DFT results

| Compound | Space group | Case | Method | Remark | Work function φ [eV] |
|---|---|---|---|---|---|
| ScPtAgIn(110) surface | F4̄3m, no. 216 | 11.6 Å thick | TM | - | 4.17 |
| Mn₂AsSb(112̄0) surface | P6̄m2, no. 187 | 7.5 Å thick | HISS | - | 4.73 |
| MgZn2-type KAg₂(101̄0) surface | - | 5.0 Å thick | DFT-PBEsol | - | 2.60 |
| Ti2MnTe6 | - | sheet | hybrid DFT (HSE06) | doubtful | 4.70 |
| TaWMo₂P₄(112̄0) surface | P3m1, no. 156 | 6.4 Å thick | vdW-DF3-opt1 | - | 4.69 |
| RhPd(0001) surface | P3̄m1, no. 164 | 8.9 Å thick | hybrid DFT (HSE06) | - | 5.18 |
| Ca₆PdBi₂(101̄0) surface | P6̄2m, no. 189 | 21.7 Å thick | hybrid DFT (HSE06) | - | 2.87 |
| Co₂Pt₂Cu₃(001) surface | C2/m, no. 12 | 11.9 Å thick | hybrid DFT (HSE06) | - | 4.09 |
| Ti₂NiAl(100) surface | I4/mmm, no. 139 | 6.2 Å thick | DFT-PBEsol | - | 4.20 |
| PtSnTe(100) surface | Pca2₁, no. 29 | 13.0 Å thick | DFT (r2SCAN) | - | 4.67 |
| TiV₅W₆(001) surface | Immm, no. 71 | 6.5 Å thick | DFT-PBEsol | - | 4.95 |
| YPdGe₂(001) surface | Cmcm, no. 63 | 4.3 Å thick | hybrid DFT (HSE06) | - | 4.37 |
| Nb₃MoRu₂ | - | (010) film, parent-cubic {110} orientation, thickness of about 13 Å, with replacement of the outermost ruthenium by iridium | HISS | doubtful | 4.70 |
| CuNb2Se6 | C2/m | sheet, 1 layer | SCAN+rVV10 | - | 5.21 |
| Mg₃RhGa₂(001) surface | Immm, no. 71 | 7.7 Å thick | WC | - | 3.28 |
| Pt₅Ni(101̄0) surface | P6̄2m, no. 189 | 8.1 Å thick | DFT-PBEsol | - | 5.38 |